compound & system & method & remark & E$_{des}$(etch product) [eV] \\
\hline
fluorinated w-ZnO(10-10) (11.9 F/nm²) & reaction Zn(NH2)* + F* → Zn vacancy + ZnF(NH2)(g) at a top Zn atom (originally bonded to 4 F and 1 O), in-plane supercell area: 1.34 nm2 & rev-vdW-DF2//r2SCAN+rVV10 & not checked against measurements; the surface is metastable, as it has a lower form & 2.75 \\